First-principles data

1. amorphous SiO2 with 4.1 OH per nm², reaction O-H* + (O)2Ta(NMe2)3* → (O)3Ta(NMe2)2* + HNMe2 (later ligand exchange; following O-H* + Ta(NMe2)5 → O-Ta(NMe2)4* + HNMe2 and then O-H* + O-Ta(NMe2)4* → (O)2Ta(NMe2)3* + HNMe2; the grafted Ta is bonded to two O of the surface), 1.45 nm² cell: transition-state theory on HSE06-D3(BJ)//r2SCAN+rVV10 with a ωB97M-V cluster correction (remark: r2SCAN+rVV10 missed its lab check on barriers; a higher saddle may lie on the way; one patch of a glass that a learned potential made) log10 of the rate constant of crossing the barrier in s⁻¹ (100 °C) 4.5, log10 of the rate constant of crossing the barrier in s⁻¹ (200 °C) 6.3, log10 of the rate constant of crossing the barrier in s⁻¹ (300 °C) 7.4, log10 of the rate constant of crossing the barrier in s⁻¹ (400 °C) 8.2
2. GeSe in non-crystalline form, reaction Ge-Ge + NH3 → Ge-NH2 + H-Ge of one molecule with one Ge-Ge bond, representative site, Ge–Ge bond 2.6 Å, attacked Ge bound to 3 Se and 1 Ge, leaving Ge bound to 2 Se and 1 Ge at 94° and 103° to the bond: r2SCAN on r2SCAN+rVV10 geometries (remark: barely checked against measurements; a learned potential made the glass; other bonds change too; probably about 0.2 eV too low, to judge by coupled cluster on molecules; includes the molecule's move from another atom, where it may react more easily; the attacked bond doesn't fully break) activation barrier (from the molecule's lowest state beside the bond) 1.93 eV
3. gas-phase ion-pair formation e⁻ + Si(tBu)Cl3 → Si(tBu)Cl2⁺ + Cl⁻ + e⁻: CCSD(T)//ωB97X-D3(BJ) (remark: not checked against measurements) thermochemical threshold energy at 0 K 8.31 eV
4. clean Si(100)-p(2×2) with buckled dimers, gain peak (mostly the rock of CH3 bonded to N; the lower in wavenumber of 2 such) in the infrared difference spectrum (after less before, reacting groups only, field normal to the surface, 20 cm-1 line width) of the step SiMe3(NMe2) → SiMe3* + NMe2*, computational cell 1.2 nm² in area: r2SCAN+rVV10 (remark: not checked against measurements; the product may have lower forms) infrared intensity gained (per cell, as that of one line of the same height) 2.2 km/mol
5. bare Ge(100), with buckled dimers (p(2×2)), band of the Ge-O stretch of O bonded to Ge and Mo (one mode per cell) at the reacting site after the step MoO2Cl* → MoO2* + Cl* (earlier: MoO2Cl2 dissociates at its bond to Cl), 1.3 nm² cell: GGA-PBEsol (remark: not checked against measurements; the product may have lower forms; rough, from few k-points) infrared intensity (per cell, summed over both in-plane directions) 500 km/mol
6. Si0.5Ge0.5(100)-2×1 with one F saturating the dangling bond of each dimer atom, etch step (*Ge)2(*GeF)SiF + F2(g) → (*Ge)(*GeF)SiF2 + *GeF (F2 breaking the Si-Ge back bond), Si site with initial bond lengths Si-F 1.59 Å and Si-Ge 2.38, 2.38, 2.46 Å, breaking the 2.38 Å bond, 1.22 nm² cell: HSE06-D3(BJ)//r2SCAN+rVV10 (remark: not checked against measurements; one random arrangement of the alloy) reaction energy (from the separated reactants to the product) -6.32 eV
7. mono-H-terminated diamond(100)-(2×1) with one H per dimer atom, etch step (*C)2(*CH)CH + CH3(g) → (*C)2(*CH)C• + CH4(g) (CH3• taking H), simulation box with 1.01 nm² in-plane area: HSE06-D3(BJ)//r2SCAN+rVV10 (remark: its k-points omit Γ, so the gap may be too wide) lowest unoccupied level of the slab (after the step, with any gaseous product gone, relative to vacuum) -1.46 eV
8. gas-phase dissociative electron attachment e⁻ + Sc(OH)(OEt)2 → Sc(OEt)2⁻ + OH: B2GP-PLYP-D3(BJ)//ωB97X-D3(BJ) (remark: not checked against measurements) thermochemical threshold energy at 0 K 4.78 eV